According to PBE+U, tetragonal CoF<sub>6</sub>Lu (space group #132) has a cell length a of 4.827 Å and a unit-cell parameter c of 8.045 Å. At the PBEsol level, BaSrHfTiO6 (space group Pmmm) (+1% biaxial strain in the (100) plane) shows a cell length a of 4.032 Å, a lattice constant b of 5.744 Å, a unit-cell parameter c of 5.748 Å, a density of 6.827 g/cm^3, an avg. NN distance r<sub>NN</sub> of 2.164 Å and a shortest Ba–neighbor distance in the first coordination shell of 2.872 Å.